DFT results

Q: What does DFT-HSE06 give for the (010) surface of W6Mo intermetallic [Fmmm] (8.9 Å slab) (remark: doubtful)?
A: The density of states within about 0.2 eV of the Fermi energy is 0.584 states/eV per atom.

Q: What does vdW-DF give for the calcium cobalt antimonide CaCoSb2 [P4/nmm]?
A: The density of states within about 0.2 eV of the Fermi energy is 0.493 states/eV per atom, the spin polarisation near the Fermi level is 10.54 % and the maximum atom-resolved spin moment is 0.616 Bohr magnetons.

Q: What does DFT-PBEsol give for Mg4IrPtAl2 intermetallic [P-6m2]?
A: The density of states within about 0.2 eV of the Fermi energy is 0.433 states/eV per atom, the GH is 47.26 GPa, the isotropic Young's modulus in the Voigt–Reuss–Hill (VRH) scheme is 122.1 GPa, the elastic modulus C11 is 183.7 GPa, the elastic modulus C12 is 92.15 GPa and the elastic modulus C13 is 59.00 GPa.

Q: What does DFT-HSE06 give for the (001) surface of Nb2W intermetallic [I4/mmm] (4.9 Å slab) (remark: doubtful)?
A: The density of states within about 0.2 eV of the Fermi energy is 0.727 states/eV per atom.

Q: What does r2SCAN+SOC give for the (10-10) surface of Ti3W3Al2 intermetallic [R32] (6.1 Å slab)?
A: The density of states within about 0.2 eV of the Fermi energy is 0.828 states/eV per atom.

Task: estimate the rev-vdW-DF2 result for the (101) surface of CaPd2Au4 intermetallic [I4/mmm] (8.4 Å slab) (remark: doubtful).
Answer: density of states within about 0.2 eV of the Fermi energy 0.392 states/eV per atom

Task: estimate the PBEsol+D3(BJ) result for Cd2SeTe [P4/nmm].
Answer: density of states within about 0.2 eV of the Fermi energy 0.352 states/eV per atom

Task: estimate the DFT-r2SCAN result for a sheet of InAlTe3 [R3m] (2 layers).
Answer: density of states within about 0.2 eV of the Fermi energy 0.300 states/eV per atom

Q: What does EV93 give for the (100) surface of WSi2C3 [Imm2] (7.6 Å film)?
A: The density of states within about 0.2 eV of the Fermi energy is 0.262 states/eV per atom.

Q: What does DFT-PBEsol give for the (010) surface of lanthanum scandium carbide LaScC [Pmmn] (4.6 Å slab)?
A: The density of states within about 0.2 eV of the Fermi energy is 1.129 states/eV per atom.

Task: estimate the DFT-HSE06 result for the uranium rhodium germanide URh2Ge2 [P4/nmm] (remark: not the ground state).
Answer: density of states within about 0.2 eV of the Fermi energy 0.347 states/eV per atom, spin polarisation near the Fermi level 8.44 % and maximum atom-resolved spin moment 2.151 Bohr magnetons

Task: estimate the r2SCAN+D3(BJ)-ATM result for the (110) surface of CaYRh2 intermetallic [P4/mmm] (7.1 Å slab).
Answer: density of states within about 0.2 eV of the Fermi energy 0.678 states/eV per atom